## K2CdSiS4 (C2)
r2SCAN+rVV10 results
cell volume per atom: 25.6 Å3/atom

## anhydrous carnotite (KUVO6)
DFT (r2SCAN) results
calculated minimum direct energy gap: 2.37 eV

## Au2SnBi (P-6m2)
DFT (r2SCAN) results
K_0: 84 GPa

## Li2TaNbO4 (I-4m2)
DFT (r2SCAN) results
net spin moment: 0.00 μB/atom

## CsAuO (Cmcm)
GW (G0W0@HSE06) results
calculated band-gap energy: 3.55 eV

## Mn2CoNi2 (I4/mmm)
DFT (r2SCAN) results
ρ_calc: 8.04 g/cm^3
formation energy ΔE_cp relative to the most competing phases: 87 meV/atom
atomization energy per atom: 4.24 eV per atom
D(E_F): 0.48 per eV per atom

## KCaBi (P4/nmm)
G0W0 with the Wannier-Mott model (from r2SCAN) results
remark: with the Wannier-Mott model standing in for that equation, estimated for the indirect exciton, with the direct one at 1.98 eV
calculated G0W0+BSE optical gap: 1.86 eV

## Mg2ThI6 (P3m1)
r2SCAN+rVV10 results
net spin moment: 0.00 μB/atom